Simulation summary

compound & case & theory & remark & E(0/-1) − E_V, with E_V of Si₀.₂₅Ge₀.₇₅ [eV] \\
\hline
V_Ge near the interface of SiO₂ on a strain-relaxed Si₀.₂₅Ge₀.₇₅(001) substrate & z = 6.1 Å into Si₀.₂₅Ge₀.₇₅, with z = 0 at interface 2, site surrounded by 3 Ge and 1 Si nearest neighbours & HISS & one site in one model; the same calculation in HSE06 missed its lab check & 0.32 \\